Calculated properties

formula & space group & theory & optical reflectivity R at 450 nm [%] & optical reflectivity R at 550 nm [%] & optical reflectivity R at 633 nm [%] & optical reflectivity R at 650 nm [%] \\
\hline
orthorhombic SrAgGa$_3$ & Cmcm & r2SCAN meta-GGA & 53 & 57 & 61 & 62 \\